Simulation summary

hydrogenated amorphous SiCN with 39 atomic percent hydrogen (simulated as Si36N22C28H54), reaction Si-N + HCl → Si-Cl + H-N of one molecule with one Si-N bond, one typical 1.77 Å Si–N bond, bonded neighbours: 1 N and 3 C for the target Si, 3 Si for the outgoing N, whose back-bonds lie at 113° and 119° to the bond | PBE0-D3(BJ) on r²SCAN+rVV10 geometries (remark: not checked against measurements; the glass is a bond-switching model) | pre-reactive complex energy relative to the separated reactants (free molecule and empty glass) -0.41 eV